| compound | space group | system | method | mean outward shift of the defect site's first shell of neighbours [Å] | largest shift of a host atom [Å] |
|---|---|---|---|---|---|
| Sb4O5Br2 | P2_1/c | V_Sb^0 defect (3-fold site), 44-atom cell | r2SCAN | 0.088 | 1.173 |
| CsRu2As2 | I4/mmm | Ru_As^0 defect, 25-atom cell | r2SCAN | 0.041 | 0.081 |
| Sc5IrPt4 | P4/mmm | V_Ir^0 defect, 40-atom cell | r2SCAN | -0.030 | 0.073 |
| Co3CuAl2 | P4mm | V_Cu^0 defect, 24-atom cell | PBEsol | -0.054 | 0.139 |